Simulation summary

According to r2SCAN meta-GGA, VCoIrGa (space group No. 216) has a magnetisation of 0.45 T and a spin polarisation at Fermi level of 93 %.

At the r2SCAN meta-GGA level, DyTaO4 (space group C2/c) shows an elastic constant (C46) of -6.0 GPa.

At the r2SCAN meta-GGA level, Ca4Au2Ge (space group R-3m) shows a resistivity times mean free path along worst axis of 32.0 ×10⁻¹⁶ Ω m².

According to r2SCAN meta-GGA, Ga$_2$SbS$_4$ (space group No. 126) has an energy above hull of 0.0 meV/atom, a cohesive energy of 3.52 eV/atom, a density of 3.82 g/cm³ and a formation energy with spin-orbit coupling of -0.654 eV/atom.

At the r2SCAN+rVV10 level, C$_{11}$H$_{10}$O$_2$ (space group No. 4) shows a formation energy of -0.17 eV/atom.

At the r2SCAN meta-GGA level, Sr$_4$InSi$_3$ (space group No. 25) shows an elastic constant (C44) of 27.4 GPa, an elastic constant (C55) of 28.0 GPa and an elastic constant (C66) of 41.0 GPa.

According to r2SCAN shifted to the HSE06 gap, Ba$_7$Nb(BO$_3$)$_6$ (space group No. 148) has a calculated onset above band gap of 2.25 eV, an onset of direct absorption at 10 per μm of 6.06 eV, a direct absorption at 589 nm of 0.00 per μm and an efficiency of an ideal solar cell 0.5 μm thick by direct absorption of 0.3 %.

According to r2SCAN+rVV10, NiIrSe$_4$ (space group No. 12) has a unscreened plasma energy of free electrons of 3.46 eV, a least unscreened plasma energy over polarisations of 2.72 eV, a lowest plasmon of 21.65 eV, a plasmonic quality −ε1/ε2 at 633 nm of 0.17, a sunlight absorbed by an opaque piece of 46 % and a daylight through a 10 nm film of 34 %.

At the r2SCAN+rVV10 level, ReOCl$_4$ (space group No. 14) shows a nearest neighbours (Re–O) of 1.65 Å and a nearest neighbours (Re–Cl) of 2.27 Å.

According to r2SCAN meta-GGA, Hf$_4$Cu$_2$Zn$_5$ (space group No. 10) has an electrons per atom (filled shells, Hf 5d) of 3.5, a band centre from the Fermi level (filled shells, Hf 5d) of -2.08 eV, an electrons per atom (filled shells, Cu 3d) of 9.6, a band centre from the Fermi level (filled shells, Cu 3d) of -3.85 eV, an electrons per atom (filled shells, Zn 3d) of 9.9 and a band centre from the Fermi level (filled shells, Zn 3d) of -7.32 eV.

At the r2SCAN meta-GGA level, Zr2Ag4Zn3 (space group Fmmm) shows a plasma frequency of 3.39 eV, a rms Fermi velocity of 4.17 ×10⁵ m/s, a resistivity times mean free path of 19.7 ×10⁻¹⁶ Ω m², a lowest plasma frequency of 3.32 eV, a highest plasma frequency of 3.50 eV and a resistivity times mean free path along best axis of 18.9 ×10⁻¹⁶ Ω m².

According to r2SCAN meta-GGA, Nb$_4$Ru$_5$Ir$_4$ (space group No. 87) has a field gradient Vzz (Nb) of -2.86 ×10²¹ V/m², a field gradient's asymmetry (Nb) of 0.20, a quadrupole coupling size (Nb) of 22.2 MHz and a highest NQR line (Nb) of 3.68 MHz.

According to r2SCAN meta-GGA, VRu6Ga5 (space group Immm) has a resistivity times mean free path along worst axis of 17.3 ×10⁻¹⁶ Ω m².

According to r2SCAN meta-GGA, CaCuAl$_3$ (space group No. 62) has a reflectance (450 nm) of 66 %, a reflectance (550 nm) of 63 %, a reflectance (633 nm) of 60 % and a reflectance (650 nm) of 60 %.

According to r2SCAN+rVV10 shifted to the HSE06 gap, Sc$_2$O$_2$BrCl (space group No. 25) has a refractive index at long wavelengths of 1.90, an electronic permittivity of 3.61, a refractive index at 589 nm of 1.94, a birefringence at long wavelengths of 0.136, a birefringence at 589 nm of 0.152 and a Abbe number of 33.

At the r2SCAN meta-GGA level, Zn3BeS4 (space group I-42m) shows a bulk modulus of 83 GPa.

According to r2SCAN meta-GGA, CaPd$_5$In$_7$ (space group No. 44) has a reflectance (450 nm) of 52 %, a reflectance (550 nm) of 57 %, a reflectance (633 nm) of 65 % and a reflectance (650 nm) of 66 %.

According to r2SCAN meta-GGA, neodymium oxysulphide (space group No. 164) has a field gradient Vzz (O) of -1.31 ×10²¹ V/m², a field gradient's asymmetry (O) of 0.00, a quadrupole coupling size (O) of 0.809 MHz, a highest NQR line (O) of 0.243 MHz, a field gradient Vzz (S) of 1.11 ×10²¹ V/m² and a field gradient's asymmetry (S) of 0.00.

According to r2SCAN meta-GGA, NbNi$_2$B$_4$ (space group No. 71) has a resistivity times mean free path along worst axis of 27.8 ×10⁻¹⁶ Ω m².

According to r2SCAN meta-GGA, BaLa$_2$YRu (space group No. 123) has an electrons per atom (filled shells, Ba 5p) of 5.9, a band centre from the Fermi level (filled shells, Ba 5p) of -14.34 eV, an electrons per atom (filled shells, La 5d) of 2.4, a band centre from the Fermi level (filled shells, La 5d) of -1.52 eV, an electrons per atom (filled shells, La 4f) of 0.2 and a band centre from the Fermi level (filled shells, La 4f) of -1.49 eV.

According to r2SCAN meta-GGA, KCoHfSe$_3$ (space group No. 11) has an electrons per atom (filled shells, K 3p) of 6.0, a band centre from the valence band top (filled shells, K 3p) of -14.63 eV, an electrons per atom (filled shells, Co 3d) of 7.7, a band centre from the valence band top (filled shells, Co 3d) of -2.12 eV, an electrons per atom (filled shells, Hf 5d) of 2.8 and an electrons per atom (filled shells, Se 4p) of 4.8.

According to r2SCAN+U, Fe2InO4 (space group C2/m) has a states at the Fermi level per eV per atom of its element (Fe 3d) of 0.35, a states at the Fermi level per eV per atom of its element (In 5s) of 0.010, a states at the Fermi level per eV per atom of its element (In 5p) of 0.001 and a states at the Fermi level per eV per atom of its element (O 2p) of 0.033.

At the r2SCAN+U level, BaCo(SeO$_3$)$_2$ (space group No. 62) shows a mean Bader charge (Ba) of 1.69 e, a mean Bader charge (Co) of 1.45 e, a mean Bader charge (Se) of 2.00 e and a mean Bader charge (O) of -1.19 e.

At the r2SCAN meta-GGA level, Ca$_3$La$_3$Pt$_4$ (space group No. 38) shows a calculated band gap with spin-orbit coupling of 0.00 eV.